{"formula": "amorphous InGaZnO4 quenched at 270 K/ps", "case": "Zn atom (bonded to 5 O; 2.40 Å from the defect) at interstitial H (charge -1; as a hydroxyl; nearest metals Zn at 2.4 Å, Ga at 2.4 Å, Ga at 2.8 Å, Ga at 3.4 Å and Ga at 3.6 Å)", "xc": "r2SCAN", "remark": "such values missed their lab check; a learned potential made the glass; metals trap two of the electrons, and in HSE06 such forms are almost never as stable as charge +1; includes a lasting rearrangement of the glass", "C_Q (e²qQ/h) of ⁶⁷Zn [MHz]": 8.0, "quadrupole asymmetry parameter η": 0.37}